First-principles data

| Compound | System | Functional | Remark | Result |
|---|---|---|---|---|
| monoclinic (P21/c) Hf0.5Zr0.5O2 with Ca on 3.12% of the cation sites and W on 3.12% of the cation sites | stress-free, one quasi-random Hf15Zr15CaWO64 cell | r2SCAN | - | mean static permittivity (at fixed strain) 19.5; lowest principal static permittivity (at fixed strain) 15.9; middle principal static permittivity (at fixed strain) 20.4; highest principal static permittivity (at fixed strain) 22.1 |
| polar orthorhombic (Pca21) Hf0.5Zr0.5O2 with Al on 6.25% of the cation sites and H on 3.12% of the anion sites | stress-free, one quasi-random Hf15Zr15Al2O62H2 cell | LDA | - | mean static permittivity (at fixed strain) 23.3; static permittivity along the long axis a (at fixed strain) 19.7; static permittivity along b (at fixed strain) 24.8; static permittivity along the polar axis c (at fixed strain) 25.5 |
| P21/c monoclinic phase of HfO₂ with Sc dopants on 6.25% of cation sites and Mo co-dopants on 3.12% | fully relaxed, single Hf₂₉Sc₂MoO₆₄ SQS | HSE06 | - | mean static permittivity (at fixed strain) 17.8; lowest principal static permittivity (at fixed strain) 14.6; middle principal static permittivity (at fixed strain) 18.3; highest principal static permittivity (at fixed strain) 20.5 |
| Gd,Ti-codoped m-Hf₀.₅Zr₀.₅O₂ (P21/c), 6.25% Gd and 3.12% Ti per cation site, compensating V_O on 1.56% of O sites | fully relaxed, single Zr₁₅Hf₁₄Gd₂TiO₆₃ SQS | HSE06 | - | mean static permittivity (at fixed strain) 18.5; lowest principal static permittivity (at fixed strain) 16.1; middle principal static permittivity (at fixed strain) 18.9; highest principal static permittivity (at fixed strain) 20.4 |
| (111) superlattice composed of the perovskites SrZrO₃ and BaZrO₃ | P-1 symmetry, 2/2 cation layers per period, zero-stress geometry, a ≤ b ≤ c in pseudocubic notation, single-domain state at constant strain and 0 K | r2SCAN+rVV10 with PBEsol's Born charges and ε∞ | not checked against measurements | mean static permittivity 43.6; static permittivity normal to the layers 60.0; static permittivity along a 42.9; static permittivity along b 44.2; static permittivity along c 43.7 |
| P42/nmc tetragonal HfO₂ containing 3.12% strontium and 3.12% tungsten on the metal sites | fully relaxed, single Hf₃₀SrWO₆₄ SQS | PBEsol | the same calculation in r2SCAN+rVV10 missed its lab check; the tetragonal cell is distorted, and is tetragonal only on average; linear only in small fields | mean static permittivity (at fixed strain) 37.8; lowest principal static permittivity (at fixed strain) 21.8; middle principal static permittivity (at fixed strain) 41.9; highest principal static permittivity (at fixed strain) 49.7 |
| tetragonal (P42/nmc) Hf0.5Zr0.5O2 with Y on 12.5% of the cation sites and F on 6.25% of the anion sites | stress-free, one quasi-random Hf14Zr14Y4O60F4 cell | LDA | the same calculation in r2SCAN+rVV10 missed its lab check; the cell is held, and may deform if free; linear only in small fields; functionals disagree widely | mean static permittivity (at fixed strain) 40.7; lowest principal static permittivity (at fixed strain) 21.1; middle principal static permittivity (at fixed strain) 44.3; highest principal static permittivity (at fixed strain) 56.8 |
| HfO₂ (monoclinic, P21/c) with an Se anion-site fraction of 6.25% | Hf₃₂O₆₀Se₄ cell at its equilibrium lattice parameters | r2SCAN | - | mean static permittivity (at fixed strain) 20.7; lowest principal static permittivity (at fixed strain) 17.5; middle principal static permittivity (at fixed strain) 21.3; highest principal static permittivity (at fixed strain) 23.3 |
| polar Pca2₁ ZrO₂ with cation-site La and anion-site H fractions of 3.12% and 1.56% respectively | fully relaxed, single Zr₃₁LaO₆₃H SQS | LDA | - | mean static permittivity (at fixed strain) 24.7; static permittivity along the long axis a (at fixed strain) 21.3; static permittivity along b (at fixed strain) 26.7; static permittivity along the polar axis c (at fixed strain) 26.0 |
| NaCl-type MgO supercell (16 f.u.) with 1 Li substituting for Mg and 1 F substituting for O | minimum-energy arrangement found, unstressed, SG I4mm, axes of the pseudocubic cell labeled a ≤ b ≤ c, single domain, T = 0 K, fixed strain | LDA | the same calculation in r2SCAN+rVV10 missed its lab check; r2SCAN+rVV10 misses the rise in permittivity seen in real (Be,Mg)O films | mean static permittivity 9.57; static permittivity along a 9.20; static permittivity along b 9.76; static permittivity along c 9.76 |
| polar orthorhombic (Pca21) Hf0.5Zr0.5O2 with Y on 9.38% of the cation sites and V on 9.38% of the cation sites | stress-free, one quasi-random Hf13Zr13Y3V3O64 cell | LDA | - | mean static permittivity (at fixed strain) 37.2; static permittivity along the long axis a (at fixed strain) 32.9; static permittivity along b (at fixed strain) 35.6; static permittivity along the polar axis c (at fixed strain) 43.0 |
| SrTiO₃-based perovskite alloy with 1 Ca on the Sr sublattice and 1 Zr on the Ti sublattice per 8 formula units | one SQS supercell relaxed to zero stress, P1 symmetry, apc ≤ bpc ≤ cpc, monodomain, fixed-strain response at T = 0 K | LDA | the same calculation in r2SCAN+rVV10 missed its lab check; the perovskite cell's tilts and polarity may come from its cation order; a very soft mode makes the permittivity uncertain along one axis; the cell is polar, so this may be a frozen ferroelectric's response; omits the quantum motion that keeps real SrTiO3 non-polar | mean static permittivity 172; static permittivity along a 139; static permittivity along b 289; static permittivity along c 89.2 |
| polar orthorhombic (Pca21) HfO2 with La on 6.25% of the cation sites and H on 3.12% of the anion sites | stress-free, one quasi-random Hf30La2O62H2 cell | LDA | - | mean static permittivity (at fixed strain) 21.4; static permittivity along the long axis a (at fixed strain) 19.2; static permittivity along b (at fixed strain) 23.2; static permittivity along the polar axis c (at fixed strain) 21.9 |
| a (111) superlattice of rock-salt SrO and BaO | 2 and 2 cation planes in turn, stress-free, space group R-3m, pseudocubic axes a ≤ b ≤ c, single domain at 0 K and fixed strain | PBEsol | not checked against measurements | mean static permittivity 39.1; static permittivity normal to the layers 35.6; static permittivity along a 39.1; static permittivity along b 39.1; static permittivity along c 39.1 |
| (K,Nb)-substituted perovskite CaTiO₃ with 1 K_Ca and 1 Nb_Ti in a 8-f.u. cell | one SQS supercell relaxed to zero stress, P1 symmetry, apc ≤ bpc ≤ cpc, monodomain, fixed-strain response at T = 0 K | PBEsol | the same calculation in r2SCAN+rVV10 missed its lab check; the perovskite cell's tilts and polarity may come from its cation order; the cell is polar, so this may be a frozen ferroelectric's response; r2SCAN+rVV10 overestimates undoped CaTiO3's permittivity | mean static permittivity 171; static permittivity along a 235; static permittivity along b 187; static permittivity along c 92.8 |